First-principles data

* MgCa₅ (space group No. 12): GGA-PBEsol cell volume per atom 37.3 Å³ per atom